First-principles data

Crystal  Symmetry  System  Functional  Remark  Result
Cu3Rh2PtNi2  Cm  -  HSEsol  -  N(E) within ~0.2 eV of EF 0.353 states/eV per atom; spin polarization ratio near the Fermi energy -36.33 %; max. atomic spin moment ms 1.178 μ_B
CuSnS3  R-3, No. 148  -  LDA  doubtful: it includes the strain energy of another functional's geometry  E_form -0.30 eV per atom
Zr4C2NO  R-3m, No. 166  -  r²SCAN  -  a-axis lattice constant 3.286 Å; lattice constant c 32.40 Å; volumetric mass density 6.889 g/cm3; mean NN distance 2.305 Å
Ga4Al2P3As3  Pm  -  PBEsol  -  average volume per atom 21.5 Å³ per atom
Ba7Sc3N2  I4/mmm  on the lattice of Ba7Bi3N2  r²SCAN  -  N(E) within ~0.4 eV of EF 1.641 states/eV per atom
Ca2LaTaO6  R-3  -  r²SCAN  -  theoretical lowest direct band-gap energy E_dir 4.525 eV
HfSTe  R-3m, No. 166  at 8 GPa  rev-vdW-DF2  -  average volume per atom 22.4 Å³ per atom
HfNbN  P4/nmm  -  vdW-DF-cx  -  E_form -1.39 eV per atom
CoCu4In  F-43m, No. 216  +0.8% biaxial strain in the (001) plane  SevenNet-0 (machine-learned potential)  -  average volume per atom 13.5 Å³ per atom
C10H7P3  P-1, No. 2  -  B3LYP  -  theoretical energy band gap 2.82 eV
SrCaPd2Al6  Amm2, No. 38  -  LDA  -  N(E) within ~0.2 eV of EF 0.430 states/eV per atom
BaLaFeSbO6  Cm  -  r²SCAN  -  average volume per atom 13.4 Å³ per atom